Calculated properties

| crystal | system | method | remark | energy of the initial state relative to the neutral passivated site alone and H2 in the gas [eV] | energy of the transition state relative to the neutral passivated site alone and H2 in the gas [eV] | energy of the final state relative to the neutral passivated site alone and H2 in the gas [eV] |
|---|---|---|---|---|---|---|
| O dangling bond (backed by two Hf) near the interface of amorphous HfO$_{2}$ on monolayer WS$_{2}$ | 1.2 Å into the amorphous HfO2 from interface 1, total charge 0, reaction: O-H + H′2 → O-H′ + HH′ | r2SCAN+rVV10 | one path at one site in one model; not checked against measurements | 0.10 | 1.40 | 0.10 |